Computed values

crystal & space group & case & measured & theory & remark & result \\
\hline
In5Ga2N7 & I-4m2, #119 & - & - & AK13 & - & m_e* 0.08 m_e \\
Zr2Pt2SnSi & R3m, #160 & - & - & PBEsol & - & volume 19.9 Å³ per atom \\
BaCaMgAu2 & I-4m2, #119 & - & - & r2SCAN & - & phonon contribution to the basal-plane electrical resistivity at room temperature 35.22 μΩ·cm; ρ_c (phonon-limited, 300 K) 40.23 μΩ·cm; dimensionless electron–phonon coupling λ_el-ph 0.459; conduction-electron mean free path at room temperature 5.598 nm \\
SnZn4Te2Se3 & Cm, #8 & - & - & PET-OMAD-S (machine-learned potential) & - & arithmetic mean of the Voigt and Reuss shear moduli 13.91 GPa; Young's modulus (Voigt–Reuss–Hill average) 37.71 GPa; Poisson's ratio (Hill) 0.355; polycrystalline longitudinal sound velocity 3.348 km s⁻¹; aggregate shear-wave velocity V_S 1.588 km s⁻¹; Θ_D (elastic) 179.0 K \\
Na2ThPbSeS3 & Pm, #6 & - & - & PBEsol & - & static k value 20.2 \\
ScCo4Zn & F-43m & - & - & r2SCAN+rVV10 & - & E_f -0.18 eV/atom \\
Mg3Mn2HgS6 & P3m1, #156 & - & - & r2SCAN & not the ground state & E_f -1.23 eV/atom \\
SnPb4Se4Te & R3m, #160 & - & - & optB86b-vdW & doubtful: the gap is so narrow that the bands may be inverted & m_e* 0.11 m_e \\
Ca2AlGaTa2O10 & C2, #5 & - & - & PBEsol & without LO-TO splitting & highest-frequency Γ mode without LO–TO splitting 910 1/cm \\
CuAl2Se3I & Cm, #8 & 2 GPa & - & r2SCAN & - & volume 24.3 Å³ per atom \\
rock-salt strontium oxide & - & uniaxial strain ε = -0.8% along [111] & unstrained SrO (NaCl type, Fm-3m): band gap = 6.0 eV (approximate) & HSE06 & - & calculated E_g 4.78 eV \\
MgHgSe2 & P21/m & - & - & r2SCAN & - & E_f -0.81 eV/atom \\